First-principles data

α-alumina (R-3c), Ca on the Al site (CaAl), charge +2, spin 3/2, about C3 symmetry, nucleus: Al with 6 O at 1.80 to 2.13 Å, 2.13 Å from the atom with the most spin, mean of 3 alike by HSE06 (remark: the ground state is unsure) -> ²⁷Al C_Q -6.46 MHz, η 0.85, atomic spin population (Voronoi partitioning) -0.006 electrons, PAW-sphere s spin population of the atom -0.003 electrons, site-projected net spin of p character (PAW sphere) -0.004 electrons, d-projected spin magnetization within the atom's PAW sphere -0.001 electrons
AlN(10-10) with one OH on each surface Al atom and one H on each surface N atom, Si atom (in Cl5Si2; bonded to 3 Cl and Si) of the adsorbed product of the step O-H* + Si2Cl6 → O-Si(SiCl3)Cl2* + HCl (SiCl3 = trichlorosilyl), coverage 1.08 per nm² by PBEsol ΔSCF on r²SCAN+rVV10 geometries (remark: not checked against measurements; the surface is metastable, as it has a lower form; the product may have lower forms) -> BE(Si 2p3/2) − BE(Si 2p3/2, Si bonded to 3 Cl and Si in Si2Cl6 gas) -1.47 eV
Ge–Si bond cleavage in GeH2(SiH3)-SiH3 (a cluster model of SiGe) by HF in aqueous solution, no further explicit waters, etchant at 1 mol/L, direct path with no adduct by LC-ωPBE-D3(BJ)/SMD//B3LYP-D4 (remark: this method missed its lab check) -> Gibbs free energy of association of the separated reactants into the reactant complex at 25 °C 23.2 kJ/mol, transition-state free energy relative to infinitely separated reactants at 25 °C (Ge–F bond forms as Ge–Si bond breaks, with H transfer) 200.2 kJ/mol, free energy of the product complex with respect to the isolated reactants at 25 °C -2.8 kJ/mol
α-cristobalite SiO2(101) with 4.9 single silanols per nm², Si atom (in ClH3NSi; bonded to H, N and Cl, and to O of the surface) of the adsorbed product of the step O-SiHCl2* + NH3 → O-SiHCl(NH2)* + HCl (earlier: SiHCl3 binds at O-H and loses Cl as HCl), coverage 0.61 per nm² by HSE06 ΔSCF on r²SCAN+rVV10 geometries (remark: its lab check passed, but had no case like this; the product may have lower forms) -> E_B(Si 2p3/2) (adsorbate-free surface E_vac = 0, calibrated to one experimental line) 108.50 eV, Si 2p3/2 chemical shift referenced to the substrate's own Si 2p3/2 line -0.19 eV
interstitial Si near the interface of Si4O5N2 on Si(001), 1.6 Å into the Si from interface 1, bonded to 1 N + 1 O + 1 Si at charge +2, bonded to 2 Si at charge -1, Fermi level at the VBM of Si, against Si by HISS (remark: one site in one model; the defect moves or rebonds away from this site; not checked against measurements) -> formation energy of the +1 charge state 3.00 eV, formation energy of the 0 charge state 2.06 eV
β-Si3N4(0001) surface with 6.0 OH and 6.0 NH groups per nm², surface O atom (bonded to Si; accepting 3 H bonds from N; level with the adsorbate-free surface's top heavy atom) beside reacted Ta(NtBu)(NEt2)3 (turned into C16H40N4Ta (with H from the slab, with no bond to the surface)), coverage 0.67 per nm² by r²SCAN on r²SCAN+rVV10 geometries (remark: the surface is metastable, as it has a lower form; other products may be lower) -> ground-state QTAIM charge of O -1.54 e, atoms-in-molecules (AIM) charge on O with the core vacancy present and its charge counted -0.88 e
clean (2 × 1) Si(001) surface, gain peak (mostly the antisymmetric stretch of H bonded to Ge and Si) in the infrared difference spectrum (after less before, reacting groups only, field normal to the surface, 20 cm-1 line width) of the step Ge2H6(g) → Ge2H5* + H* (at the two atoms of one dimer (bare Ge and bare Ge)), 2.4 nm² cell by r²SCAN+rVV10 (remark: not checked against measurements; the product may have lower forms) -> IR intensity gain per cell, expressed as a single line of equal peak height 140 km/mol
(0001)-oriented wurtzite Al0.67Sc0.33N between short-circuited silicon-terminated CoSi2(111) electrodes, 8 cation planes thick, ordered alloy with zigzag chains of the rarer cation, fluorite-type CoSi2 strained to fit the film, abrupt single-domain model, polarized from bottom to top, with one N vacancy in the outermost layer at the bottom interface, one per 83 Å², neutral cell, planes counted from the interface that the polarization points away from by r²SCAN+rVV10 (remark: not checked against measurements; an electrode reconstructed) -> LDOS at E_F (cation plane 7) 0.0035 per eV per cation, LDOS at E_F (cation plane 8) 0.032 per eV per cation
LaF3(0001), ligand transfer F* + GaCl3 → Cl* + GaFCl2, which hands Cl to a top La atom (originally bonded to 9 F), 1.33 nm² cell by HSE06-D3(BJ)//r²SCAN+rVV10 (remark: r2SCAN+rVV10 missed its lab check on barriers; a higher saddle may lie on the way; a lower path may exist; a more strongly bound state lies off this path) -> overall barrier height with desorption, max(E_j − E_i) for state j after state i 1.95 eV
AlH(CH3)_ad on the IrAl(110) facet terminated by both Al and Ir in the presence of 3.9 preadsorbed aluminum atoms per nm², 1.02 nm² cell by optB88-vdW//rev-vdW-DF2 (remark: the same calculation in rev-vdW-DF2 missed its lab check on clean surfaces; an adsorbed state may be short-lived) -> formation energy relative to Al(s) and CH4(g) -0.83 eV
otherwise H-covered 4H-SiC(11-20), reaction F* + H* → HF(g) (recombinative desorption) at two bonded surface atoms (Si-F and C-H), 1.07 nm² cell by RPBE//r²SCAN+rVV10 (remark: r2SCAN+rVV10 missed its lab check on barriers) -> activation energy E_a 3.52 eV, activation barrier for the reverse reaction, starting from the adsorbed products 0.07 eV, overall kinetic barrier (largest E_later − E_earlier over all pairs of states, counting desorption) 3.84 eV
the first intermediate in the aqueous oxidation of the Ge-Si bond of Ge(SiH3)(OH)2-SiH3 (a cluster model of SiGe) by HO2⁻, 2 further explicit waters, etchant at 1 mol/L, multistep oxidation; at this point: with the bond whole by B3LYP-D4/C-PCM -> Ge–Si(leaving group) distance 2.692 angstrom
β-ZrF4(100) bearing one additional ZrF4 unit, ligand transfer F* + SnCl4 → Cl* + SnFCl3, which hands Cl to the added Zr atom (originally bonded to 6 F), 1.54 nm² cell by r²SCAN+rVV10 -> d(Cl–Zr) of the new bond in the product 2.33 angstrom
O solute at the fcc Ir Σ3 (111)[1-10] STGB (coherent twin), substituting for Ir, 3.12 solute atoms per nm² by PBEsol+SOC + Landauer transport (remark: the same calculation in r2SCAN missed its lab check on pure metals' clean boundaries; may not be converged) -> solute-induced increase in specific grain boundary resistance 0.293 fΩ m², resistance-area product 0.431 fΩ m², 1 − T̄ (T̄ = mean electron transmission probability) 43.9 %, specific Landauer conductance (per unit area) 1.019 ×10¹⁵ S/m²
the aqueous cleavage of the Ge-S bond of GeH2(OH)-SGeH3 (a cluster model of GeS2) by water, 3 further explicit waters, in pure water, associative path by ωB97M-V/SMD//B3LYP-D4 (remark: this method missed its lab check; rough, as its top isn't a saddle) -> log10 of the Eyring rate constant per bond (s⁻¹) in pure water at 25 °C -3.4
amorphous InGaZnO_x (In/Ga/Zn molar ratio 1/4/1), O atom (neighbours Ga at 1.88 Å (which has 4 O), Ga at 1.93 Å (4 O), In at 2.31 Å (6 O); 2.22 Å from the defect) at an O vacancy (charge +2; the missing O was bonded to 1 Ga and 2 Zn; nearest metals Ga at 2.2 Å, Zn at 2.4 Å, Zn at 2.6 Å, Ga at 3.2 Å and Ga at 3.5 Å), 1 eV broadening, energy scale calibrated to ZnO's measured peak by r²SCAN with half a core hole (remark: not checked against measurements; a learned potential made the glass; includes a lasting rearrangement of the glass) -> σ_peak (O K-edge absorption, 1st of 3 peaks) 0.97 Mb, X-ray absorption cross-section σ at the 2nd of 3 O K-edge peaks 0.92 Mb, σ_peak (O K-edge XAS, peak 3 of 3) 0.90 Mb
shorted metal-ferroelectric-metal structure of Pca2_1 Hf0.5Zr0.5O2(001) with Mo(110) as top and bottom electrodes, 8 cation planes thick, ordered alloy, bcc Mo strained to fit the film, abrupt single-domain model, polarization counted from cubic fluorite, with Nb in place of all the outermost cations and 1/2 O added for each outermost cation at its top interface, at the top electrode by r²SCAN+rVV10 (remark: this method missed its lab check; includes any change in the interface's bonding) -> Φ_n(P away from electrode) − Φ_n(P toward electrode) 0.34 eV, screening length λ_eff 0.029 angstrom
cyclo-[CH(SiI3)CHCHCHCH] on Si-terminated Mo5Si3(110) by rev-vdW-DF2 (remark: this method missed its lab check on binding energies; some starts fell apart, so it may be short-lived) -> harmonic-oscillator adsorption free energy at 10 Pa, 200 °C -0.26 eV, harmonic-oscillator adsorption free energy at 10 Pa, 300 °C 0.08 eV, harmonic-oscillator adsorption free energy at 10 Pa, 400 °C 0.41 eV
amorphous indium-zinc oxide (2:1 In:Zn), O atom (bonded to 2 In and 1 Zn; 3.63 Å from the defect) at interstitial H (charge -1; as a hydroxyl; nearest metals Zn at 2.5 Å, Zn at 2.7 Å, In at 2.7 Å, In at 3.0 Å and In at 3.0 Å) by r2SCAN (remark: such values missed their lab check; a learned potential made the glass; the structure isn't a minimum in HSE06; it may ionize in a larger cell; metals trap two of the electrons, and in HSE06 such forms are almost never as stable as charge +1; includes a lasting rearrangement of the glass) -> C_Q(¹⁷O) 4.86 MHz, quadrupole asymmetry parameter η 0.76
the aqueous cleavage of the Si-Si bond of SiH2(NH2)-SiH3 (a cluster model of silicon-rich nitride) by F⁻, 3 further explicit waters, etchant at 1 mol/L, associative path by PBE0-D3(BJ)/SMD//B3LYP-D4 (remark: this method missed its lab check; the change with temperature is unreliable) -> log10(k_Eyring/s⁻¹) per bond at 80 °C with 1 mol/L etchant 0.8
amorphous indium-gallium oxide (1:2 In:Ga), Ga atom (bonded to 4 O; 3.08 Å from the defect) at interstitial H (charge +1; as a hydroxyl; nearest metals Ga at 2.4 Å, In at 2.6 Å, In at 2.7 Å, In at 3.0 Å and Ga at 3.1 Å) by HSE06 on r²SCAN geometries (remark: such values missed their lab check; a learned potential made the glass) -> gallium-71 quadrupolar coupling C_Q 11.7 MHz
(-111)-oriented monoclinic HfO2 after surface hydroxylation (2.3 × 10¹⁴ terminal and 2.3 × 10¹⁴ bridging OH groups/cm²), C atom (bonded to 3 H and N; one of 2 alike) of intact adsorbed SiH3(NMe2), coverage 0.76 per nm² by PBEsol ΔSCF on r²SCAN+rVV10 geometries (remark: its lab check passed, but had no case like this) -> E_B(C 1s) (adsorbate-free surface E_vac = 0, calibrated to one experimental line) 289.85 eV
aqueous-phase Si–Cl bond breaking induced by the HF2⁻ ion in Si(SiH3)3–Cl (model cluster for halogen-etched silicon), 4 further explicit waters, etchant at 1 mol/L, associative path by ωB97M-V/SMD//B3LYP-D4 (remark: this method missed its lab check; rough, as its top isn't a saddle) -> contribution of the gas-phase electronic energy to Δ‡G at T = 25 °C -102.8 kJ/mol, continuum solvation term of the activation Gibbs energy ΔG‡ at 25 °C 65.3 kJ/mol, ΔZPE term of the free-energy barrier ΔG‡ at 25 °C 7.6 kJ/mol, thermal contribution to the activation enthalpy (excluding zero-point energy) at 25 °C 2.0 kJ/mol, -TΔS term in the Gibbs free energy barrier at 25 °C 48.5 kJ/mol
Ni2Al3 (P-3m1), isolated 2.84 nm thick (10-10) slab, 25 atomic layers, both faces Al-terminated by r2SCAN -> optimized spacing between layers 1 and 2, counted from the top surface 1.076 angstrom, optimized spacing between layers 2 and 3, counted from the top surface 1.177 angstrom, optimized spacing between layers 3 and 4, counted from the top surface 1.123 angstrom